freestanding ($\bar{1}$11)-oriented monoclinic ZrO$_2$ (P21/c) thin film with a thickness of 5 cation layers, each surface carrying 6 added H$_2$O per 44 Å² | one-shot HSE06 on r2SCAN+rVV10 orbitals and geometries (remark: not checked against measurements; some molecules are loosely bound and turn easily; sensitive to the arrangement of H; the k-mesh can miss a band edge) | E$_{vac}$ − E$_{CBM}$(bulk) averaged over both faces: 1.05 eV
a free-standing (100) film of 6 cation layers cut from cubic (fluorite, Fm-3m) CeO2, with 1 HCl taken up on each face per 29 Å² cell | one-shot HSE06 on r2SCAN+rVV10 orbitals and geometries (remark: not checked against measurements; sensitive to the arrangement of H; one-shot gaps come out too wide in this compound; the k-mesh can miss a band edge) | E$_{vac}$ − E$_{CBM}$(bulk) averaged over both faces: 4.31 eV